{"compound": "NiCrF6", "space_group": "R-3", "method": "r²SCAN+U", "volume [Å³/atom]": 12}
{"compound": "hexagonal ThAgSi", "space_group": "P-6m2, #187", "method": "r2SCAN", "density [g/cm³]": 9.07, "energy above competing phases [meV/atom]": 17, "cohesive energy [eV/atom]": 4.97, "states at Fermi level [per eV per atom]": 0.77}
{"compound": "12R-Ba4CeMn3O12", "method": "r²SCAN+U", "formation energy [eV/atom]": -2.8}
{"compound": "hexagonal TlOF", "space_group": "P63mc, #186", "method": "optB86b-vdW", "formation energy [eV/atom]": -1.2}
{"compound": "orthorhombic SiH3Cl", "space_group": "Cmc21, #36", "method": "r²SCAN+rVV10", "volume [Å³/atom]": 16}
{"compound": "orthorhombic BaNiSiO4", "space_group": "Pna21, #33", "method": "r²SCAN+U", "largest altermagnetic splitting [eV]": 0.09, "mean altermagnetic splitting [eV]": 0.014, "lead of the best altermagnetic order over the best other [meV per magnetic atom]": 0.5}
{"compound": "Rb2CuBeCl6", "space_group": "Pc", "method": "r²SCAN+rVV10", "largest atomic moment [μB]": 0.58, "magnetisation [T]": 0.00, "lead of parallel spins over the best other order [meV per magnetic atom]": -2}
{"compound": "CaMgB4O8", "space_group": "C2", "method": "r2SCAN", "volume [Å³/atom]": 10}
{"compound": "tetragonal BeCoSiO4", "space_group": "I-4, #82", "method": "r²SCAN+U", "density [g/cm³]": 3.70, "energy above competing phases [meV/atom]": 32}
{"compound": "rhombohedral RbBiSe2", "space_group": "R-3m, #166", "method": "r²SCAN+rVV10", "energy given off on taking up O2 [eV per molecule]": 3.20, "mass that the first step takes up as O2 [%]": 6.2}
{"compound": "K4RhO4", "space_group": "I4/m", "system": "compare: mixture", "method": "PBE against the same mixture", "energy in PBE above the mixture of its competing phases [meV per atom]": -84}
{"compound": "triclinic RbCrTi3O8", "space_group": "P1, #1", "method": "r²SCAN+rVV10", "shear modulus [GPa]": 36, "Young's modulus [GPa]": 91}
{"compound": "orthorhombic Tl4HgTe3", "space_group": "Iba2, #45", "method": "r²SCAN+rVV10", "net magnetic moment [μB/atom]": 0.0}
{"compound": "tetragonal CaLaAlO4", "space_group": "I4mm, #107", "method": "HSE06", "volume [Å³/atom]": 12}
{"compound": "rhombohedral La2Cu2I", "space_group": "R-3m, #166", "method": "PBE", "density [g/cm³]": 6.29, "energy above competing phases [meV/atom]": 11, "cohesive energy [eV/atom]": 3.96, "states at Fermi level [per eV per atom]": 0.77}
{"compound": "rhombohedral Fe3AsH", "space_group": "R-3m, #166", "method": "r2SCAN", "density [g/cm³]": 7.61, "energy above competing phases [meV/atom]": 93, "cohesive energy [eV/atom]": 3.80, "states at Fermi level [per eV per atom]": 0.39}
{"compound": "rhombohedral CaNi2Rh", "space_group": "R-3m, #166", "method": "PBE", "net magnetic moment [μB/atom]": 0.0}
{"compound": "orthorhombic Rb2Pd3S4", "space_group": "Fddd, #70", "method": "r²SCAN+rVV10", "net magnetic moment [μB/atom]": 0.0}
{"compound": "orthorhombic Pb2MnF6", "space_group": "Cmce, #64", "method": "r²SCAN+U", "net magnetic moment [μB/atom]": 0.0}
{"compound": "Ti3Fe3Si2B", "space_group": "P-62m", "method": "PBE", "density [g/cm³]": 5.78, "energy above competing phases [meV/atom]": 47, "cohesive energy [eV/atom]": 5.82, "states at Fermi level [per eV per atom]": 0.27}
{"compound": "hexagonal HfPd6Tl", "space_group": "P-6m2, #187", "method": "r2SCAN", "net magnetic moment [μB/atom]": 0.0}
{"compound": "Li2Sr3Ni5N4", "space_group": "Immm", "method": "r2SCAN", "remark": "the magnetic order is undecided", "largest atomic moment [μB]": 0.28, "magnetisation [T]": 0.08, "size of the spin polarisation at Fermi level [%]": 33, "lead of parallel spins over the best other order [meV per magnetic atom]": 0.0}
{"compound": "trigonal Li2ZnO2", "space_group": "P3221, #154", "method": "r2SCAN", "formation energy [eV/atom]": -1.8}
{"compound": "tetragonal KAgTe", "space_group": "I4/mmm, #139", "method": "PBE", "volume [Å³/atom]": 48}
{"compound": "trigonal LiBa2O2Br", "space_group": "P3m1, #156", "method": "r²SCAN+rVV10", "calculated least direct gap [eV]": 3.85}
{"compound": "cubic Fe11Co3Zn2", "space_group": "Pm-3m, #221", "method": "r2SCAN", "net magnetic moment [μB/atom]": 2.2}
{"compound": "hexagonal CsSnSb", "space_group": "P63mc, #186", "method": "HSEsol", "calculated band gap [eV]": 0.6}
{"compound": "tetragonal NbTe4", "space_group": "P4/mcc, #124", "method": "r²SCAN+rVV10", "formation energy [eV/atom]": -0.4}
{"compound": "cubic Ba4Cu3ZrO9", "space_group": "Pm-3n, #223", "method": "HSE06", "calculated least direct gap [eV]": 3.12}
{"compound": "tetragonal Li6MnSb3", "space_group": "I-4m2, #119", "method": "PBE", "formation energy [eV/atom]": -0.5}
{"compound": "hexagonal CaAgPb", "space_group": "P63/mmc, #194", "method": "r2SCAN", "shear modulus [GPa]": 27, "Young's modulus [GPa]": 68}
{"compound": "Zr2TaC3", "space_group": "Immm", "method": "PBE", "formation energy [eV/atom]": -0.8}